{"formula": "SiC", "sg": "P63mc", "case": "N interstitial at the Si-core 30° basal Shockley partial dislocation, 4H polytype, Burgers vector 1/3⟨1-100⟩, line along ⟨11-20⟩, glide plane (0001), core structure: glide set, with its core atoms paired along the line, one defect per 12.3 Å of line", "xc": "HSE06 on r2SCAN geometries", "remark": "the same calculation in r2SCAN missed its lab check in Si", "defect–dislocation interaction energy at EF = Eg/2 above the VBM, attraction counted as positive, charge +1 at the core and 0 in bulk [eV]": 2.22, "defect–dislocation interaction energy at defect charge q = +1, with attraction counted as positive [eV]": 2.84, "defect–dislocation interaction energy at defect charge q = -1, with attraction counted as positive [eV]": 1.99}